Calculated properties

| Compound | System | Theory | Remark | Change in apparent activation energy relative to the clean surface, both measured from the gas phase [eV] |
|---|---|---|---|---|
| the reaction Al(CH3)2Cl* → Al(CH3)2* + Cl* on Al-terminated RuAl(100) precovered with 6.5 CH3 per nm² | 1.07 nm² cell | RPBE//rev-vdW-DF2 | the saddle has no imaginary mode on a rigid slab; the layer rearranges into a higher form than its reference, and a lower one may exist; it binds differently on the clean surface | 3.02 |
| the reaction SiH3Cl* → SiH3* + Cl* on Co/Si-terminated CoSi(100) precovered with 0.6 iPr-dad per nm² | 1.56 nm² cell, iPr-dad: 1,4-diisopropyl-1,4-diazabutadiene | r2SCAN+rVV10//rev-vdW-DF2 | the same calculation in rev-vdW-DF2 missed its lab check on clean surfaces' barriers; the slab's lower magnetic state isn't used; the clean surface's value is doubtful; the clean surface's cell may differ in width | -0.27 |
| oxygen-assisted abstraction Ir(CH2CHCH2)(CO)3* + O* → Ir(CH2CHCH)(CO)3* + OH* on Ir(111) precovered with 7.4 O per nm² | 1.61 nm² surface supercell | RPBE//rev-vdW-DF2 | the barrier may be far too high, as the path may not begin at the reactant's lowest pose; the clean surface was searched harder than the layer; the clean surface's cell may differ in width; it binds differently on the clean surface | 2.46 |
| reaction Si2H6* → 2 SiH3* on Ru/Si-terminated CsCl-type RuSi(110) precovered with 14.4 Si per nm² | 0.97 nm² surface supercell | RPBE//rev-vdW-DF2 | the surface itself rearranges; it binds differently on the clean surface | 2.37 |
| HCHO* → HCO* + H* on Ru(0001) at a MeCp precoverage of 1.9 nm⁻² | 1.59 nm² surface supercell | r2SCAN+rVV10//rev-vdW-DF2 | the same calculation in rev-vdW-DF2 missed its lab check on clean surfaces' barriers; the clean surface's cell may differ in width | -0.01 |
| the reaction Rh(C2H4)2(acac)* → Rh(C2H4)2* + acac* on Rh(111) precovered with 10.2 Si per nm² | 1.57 nm² cell, acac: acetylacetonate | RPBE//rev-vdW-DF2 | the saddle has no imaginary mode on a rigid slab; the surface itself rearranges; the clean surface's value is doubtful; the top lies below the separated reactants or products | -2.40 |
| decomposition of SiHCl3* to SiHCl2* + Cl* on Ni/Si-terminated NiSi(111) preloaded with 1.9 (Cp)/nm² | 1.54 nm² surface supercell | RPBE//rev-vdW-DF2 | the surface itself rearranges; the layer rearranges into a higher form than its reference, and a lower one may exist; a lower path, on which other bonds change too, may exist; the clean surface was searched harder than the layer; the saddle is mainly another motion than the bond's breaking; the clean surface's cell may differ in width | 0.58 |
| the reaction H2O* + O* → 2 OH* on Si-terminated Mo3Si(110) precovered with 11.8 O per nm² | 1.35 nm² cell | r2SCAN+rVV10//rev-vdW-DF2 | the same calculation in rev-vdW-DF2 missed its lab check on clean surfaces' barriers; the layer has a lower arrangement that the search missed; the surface itself rearranges; the layer rearranges into a higher form than its reference, and a lower one may exist; the top lies below the separated reactants or products | -0.49 |
| aluminum-assisted abstraction MoO2Br2* + Al* → MoO2Br* + AlBr* on Mo(110) precovered with 14.3 Al per nm² | 1.12 nm² surface supercell | RPBE//rev-vdW-DF2 | - | 1.04 |
| reaction AlH(CH3)2* → AlH(CH3)* + CH3* on Al/Sc-terminated Al3Sc(111) precovered with 4.3 N(CH3)2 per nm² | 1.16 nm² surface supercell | r2SCAN+rVV10//rev-vdW-DF2 | the same calculation in rev-vdW-DF2 missed its lab check on clean surfaces' barriers; the barrier may be far too high, as the path may not begin at the reactant's lowest pose; the surface itself rearranges; it binds differently on the clean surface | 1.01 |
| SiH4* → SiH3* + H* step on Ni-terminated δ-Ni2Si(100), indexed with b < a < c, at an Si precoverage of 13.4 nm⁻² | 1.05 nm² surface supercell | r2SCAN+rVV10//rev-vdW-DF2 | the same calculation in rev-vdW-DF2 missed its lab check on clean surfaces' barriers; the surface itself rearranges; it binds differently on the clean surface | 2.00 |
| surface reaction MoO2Cl2* → MoOCl2* + O* on silicon-terminated tetragonal MoSi2(112) precovered with 4.0 N(CH3)2/nm² | 1.24 nm² surface supercell | rev-vdW-DF2 | this method missed its lab check on clean surfaces' barriers; the surface itself rearranges | 0.19 |
| reaction SiHCl3* → SiHCl2* + Cl* on Si-terminated PtSi(011) (axes b < a < c) precovered with 3.8 CH3 per nm² | 1.58 nm² surface supercell | r2SCAN+rVV10//rev-vdW-DF2 | the same calculation in rev-vdW-DF2 missed its lab check on clean surfaces' barriers; the saddle is mainly another motion than the bond's breaking; the clean surface's value is doubtful; it binds differently on the clean surface | -0.09 |
| the reaction NiCp(NO)* → Ni(cyclo[CCHCHCHCH])(NO)* + H* on Si-terminated NiSi2(111) precovered with 5.2 CH3 per nm² | 1.15 nm² cell | RPBE//rev-vdW-DF2 | it binds differently on the clean surface | 0.90 |
| the reaction Rh(CH2CHCH2)(CO)2* → Rh(CH2CHCH2)(CO)* + CO* on Si-terminated MnP-type RhSi(011) (axes b < a < c) precovered with 3.8 N(CH3)2 per nm² | 1.58 nm² cell | r2SCAN+rVV10//rev-vdW-DF2 | the same calculation in rev-vdW-DF2 missed its lab check on clean surfaces' barriers; the clean surface's value is doubtful | 0.97 |
| reaction Co(iPr-amd)2* → Co(CH3CH(CH3)NC(CH2)NCH(CH3)CH3)(iPr-amd)* + H* on Si-terminated CoSi2(111) precovered with 6.1 H per nm² | 1.49 nm² cell, iPr-amd: N,N'-diisopropylacetamidinate | RPBE//rev-vdW-DF2 | the clean surface was searched harder than the layer; may be bound too weakly, as this method favours another spin | 0.73 |